DFT results

Formula & Symmetry & Case & Theory & Volume change [%] \\
\hline
W3ReSe8 & P-6m2 & at 4.5 GPa & PBE+D3(BJ) & -6.648 \\
Lu2 Sc2 Si3 & P$\bar{6}$m2 & pressurized to 8 GPa & PBEsol & -9.292 \\
Zn2HfSnO6 & R3 & at 16 GPa & PBEsol & -7.145 \\
C1 Si1 Sn2 & R3m & pressurized to 2 GPa & r2SCAN+rVV10 & -2.703 \\
O6 Sn1 Sr2 Ti1 & P4/mmm & pressurized to 3 GPa & PBEsol & -1.679 \\
Hf1 O6 Sn1 Sr2 & P4/mmm & pressurized to 7.5 GPa & PBEsol & -4.012 \\
Al2 Si2 Y1 & P$\bar{3}$m1 & pressurized to 4 GPa & PBEsol & -4.279 \\
rutile GeO2 & P42/mnm & at 12 GPa & LDA & -4.250 \\
As3 S1 Se2 & P$\bar{3}$m1 & pressurized to 5 GPa & PBEsol & -6.616 \\
Al2 La1 O6 Y1 & I$\bar{4}$2m & pressurized to 4.5 GPa & PBEsol & -2.073 \\
Ge5 N8 Sn1 & R$\bar{3}$m & pressurized to 2 GPa & LDA & -0.808 \\
N8 Nb3 Ti4 Zr1 & R3m & pressurized to 5 GPa & r2SCAN & -1.610 \\